## adsorbed hydrogen atom on a rhodium (111) surface already carrying 1.9 cyclopentadienyl ligands per square nanometer, in-plane cell area 1.57 nm²
rev-vdW-DF2 results
Bader charge on the adsorbate (net): -0.18 e
adsorption-induced work function change: -0.01 eV
harmonic ν_max of the adsorbate: 1092 cm-1

## adsorbed HCO on Ni(111)
rev-vdW-DF2 results
Bader charge on the adsorbate (net): -0.43 e
adsorption-induced work function change at a coverage of one adsorbate per 0.85 nm²: -0.10 eV
harmonic ν_max of the adsorbate: 2858 cm-1

## Ir(CH2CHCH2)2(CH2CHCH) adsorbed at the (011) face of IrSi with Si termination (axis convention b < a < c)
rev-vdW-DF2 results
Bader charge on the adsorbate (net): -2.31 e
adsorption-induced work function change at a coverage of one adsorbate per 1.57 nm²: -0.75 eV
harmonic ν_max of the adsorbate: 3105 cm-1

## C2H4 on the Al/Ni-terminated (110) surface of NiAl at an initial CN coverage of 4.3 nm⁻², in-plane cell area 0.94 nm²
rev-vdW-DF2 results
remark: the search may have missed a lower arrangement of the layer
Bader charge on the adsorbate (net): -0.17 e
adsorption-induced work function change: -0.11 eV
harmonic ν_max of the adsorbate: 3114 cm-1

## CH2/a-HfO2 with 6.7 surface OH groups per nm², molecular adsorbate, areal density 0.84 nm⁻²
r2SCAN+rVV10 results
remark: one small patch, and a learned potential made the glass; at best metastable, as a reacted form is lower in r2SCAN+rVV10; a bond of the surface opens
Bader charge on the adsorbate (net, positive for electron loss): -0.06 e
E_vac(after adsorption) − E_vac(before adsorption): 0.06 eV
adsorbate spin magnetic moment from Hirshfeld partitioning (absolute value): 0.00 μB

## IrH on the Al/Ir-terminated (110) surface of IrAl
rev-vdW-DF2 results
Bader charge on the adsorbate (net): -1.09 e
adsorption-induced work function change at a coverage of one adsorbate per 1.02 nm²: 0.12 eV
harmonic ν_max of the adsorbate: 2047 cm-1

## adsorbed CHCHCCHCHC on W(110)
rev-vdW-DF2 results
Bader charge on the adsorbate (net): -2.45 e
adsorption-induced work function change at a coverage of one adsorbate per 1.14 nm²: -0.52 eV
harmonic ν_max of the adsorbate: 3040 cm-1

## SiH2(NMe2)2 adsorbed on bare cubic TaN(100), distorted, coverage 0.65 per nm², intact
r2SCAN+rVV10 results
remark: the thin slab distorts; the surface is metastable, as it has a lower form
Bader charge on the adsorbate (net, positive for electron loss): 0.19 e
work function change upon adsorption: -0.60 eV

## adsorbed Mo(cyclo-C(CHCH3)CHCHCHCHCH) on the (321) facet of molybdenum
rev-vdW-DF2 results
Bader charge on the adsorbate (net): -0.42 e
adsorption-induced work function change at a coverage of one adsorbate per 1.11 nm²: -0.64 eV
harmonic ν_max of the adsorbate: 3114 cm-1

## CH2OH* on Si-terminated NbSi2(10-12)
rev-vdW-DF2 results
Bader charge on the adsorbate (net): -0.69 e
adsorption-induced work function change at a coverage of one adsorbate per 1.53 nm²: -0.28 eV
harmonic ν_max of the adsorbate: 3422 cm-1

## H adsorbed on the Ni/Si-terminated (111) surface of NiSi with 10.4 preadsorbed O atoms per nm², in-plane cell area 1.16 nm²
rev-vdW-DF2 results
remark: the surface itself rearranges; the layer rearranges into a lower form than its reference; the layer has a lower arrangement that the search missed; the search may have missed a lower arrangement of the layer; may include a further rebuilding of the surface
Bader charge on the adsorbate (net): -0.49 e
adsorption-induced work function change: 0.06 eV
harmonic ν_max of the adsorbate: 1499 cm-1

## atomic H adsorbed on bare α-quartz SiO2(0001), closed by siloxane bridges, at an adsorbate coverage of 0.70 per square nanometre
r2SCAN+rVV10 results
Bader charge on the adsorbate (net, positive for electron loss): 0.01 e
E_vac(after adsorption) − E_vac(before adsorption): 0.03 eV
adsorbate spin magnetic moment from Hirshfeld partitioning (absolute value): 0.93 μB

## HfCl4/β-Ga2O3(010) (clean surface), molecular adsorbate, areal density 0.73 nm⁻²
r2SCAN+rVV10 results
remark: the surface is metastable, as it has a lower form; at best metastable, as a reacted form is lower in r2SCAN+rVV10; a bond of the surface opens
Bader charge on the adsorbate (net, positive for electron loss): 0.11 e
E_vac(after adsorption) − E_vac(before adsorption): 0.44 eV

## SiN(C(CH3)(NCH(CH3)2))(CH(CH3)2) bound to the (0001) facet of Co
rev-vdW-DF2 results
Bader charge on the adsorbate (net): 0.34 e
adsorption-induced work function change at a coverage of one adsorbate per 1.33 nm²: -1.58 eV
harmonic ν_max of the adsorbate: 3144 cm-1

## SiH3Cl/β-Si3N4(0001) with 6.0 NH2 and 6.0 NH per nm², molecular adsorbate, areal density 0.67 nm⁻²
r2SCAN+rVV10 results
Bader charge on the adsorbate (net, positive for electron loss): -0.06 e
E_vac(after adsorption) − E_vac(before adsorption): 0.47 eV

## SiH3(NEt2) adsorbed on bare Cu(111), coverage 1.14 per nm², intact
r2SCAN+rVV10 results
Bader charge on the adsorbate (net, positive for electron loss): -0.09 e
work function change upon adsorption: -1.23 eV

## Ru(CH2) adsorbed on Ru(0001)
rev-vdW-DF2 results
Bader charge on the adsorbate (net): -0.18 e
adsorption-induced work function change at a coverage of one adsorbate per 1.02 nm²: -0.50 eV
harmonic ν_max of the adsorbate: 2971 cm-1

## H2(ads) on Si0.5Ge0.5(100)-(2×1)-Cl, with two Cl per dimer, one on each atom, molecular adsorbate, areal density 0.82 nm⁻²
r2SCAN+rVV10 results
remark: one random arrangement of the alloy
Bader charge on the adsorbate (net, positive for electron loss): 0.00 e
E_vac(after adsorption) − E_vac(before adsorption): -0.01 eV

## CH3CH2CH2 adsorbed on Si-terminated TiSi(210) (axes b < c < a)
rev-vdW-DF2 results
Bader charge on the adsorbate (net): -0.63 e
adsorption-induced work function change at a coverage of one adsorbate per 0.97 nm²: -0.79 eV
harmonic ν_max of the adsorbate: 3017 cm-1

## Cu(CH3N(CH3)CH2C(CH3)O)(dmap) adsorbed on Al-terminated θ-CuAl2(001), dmap: 1-dimethylamino-2-propoxide
rev-vdW-DF2 results
remark: a bond is so stretched that an adsorbate may be little more than its pieces; some starts fell apart, so it may be short-lived
Bader charge on the adsorbate (net): -2.65 e
adsorption-induced work function change at a coverage of one adsorbate per 1.83 nm²: -1.16 eV
harmonic ν_max of the adsorbate: 3053 cm-1

## TiCpCl2 adsorbed on Al-terminated Al3Ti(110)
rev-vdW-DF2 results
Bader charge on the adsorbate (net): -0.74 e
adsorption-induced work function change at a coverage of one adsorbate per 1.4 nm²: -0.19 eV
harmonic ν_max of the adsorbate: 3162 cm-1

## Ta(CH3)Br4* on Al-terminated Al3Ta(110)
rev-vdW-DF2 results
Bader charge on the adsorbate (net): -1.67 e
adsorption-induced work function change at a coverage of one adsorbate per 1.4 nm²: 0.51 eV
harmonic ν_max of the adsorbate: 3019 cm-1

## atomic O adsorbed on amorphous Si2N2O with 1.7 NH2, 3.4 OH and 3.4 NH per nm², at an adsorbate coverage of 0.85 per square nanometre
r2SCAN+rVV10 results
remark: one small patch, and a learned potential made the glass; the surface is metastable, as it has a lower form; a bond of the surface opens
Bader charge on the adsorbate (net, positive for electron loss): -1.03 e
E_vac(after adsorption) − E_vac(before adsorption): 0.08 eV
adsorbate spin magnetic moment from Hirshfeld partitioning (absolute value): 0.00 μB

## HBr/Si(110):H, with each top-layer Si bonded to a single H, molecular adsorbate, areal density 0.80 nm⁻²
r2SCAN+rVV10 results
Bader charge on the adsorbate (net, positive for electron loss): -0.02 e
E_vac(after adsorption) − E_vac(before adsorption): 0.24 eV